1. C vacancy near the interface of SiO2 on 4H-SiC(11-20), in 4H-SiC, d = 3.8 Å from interface 2, site CN = 4 (Si): TASK (remark: one site in one model; a metastable level in HSE06; a nearby site is lower; a lower state of another sort isn't counted; the same calculation in HSE06 missed its lab check) trap energy E_T − E_V for the +2/+1 transition, with E_V of 4H-SiC 1.18 eV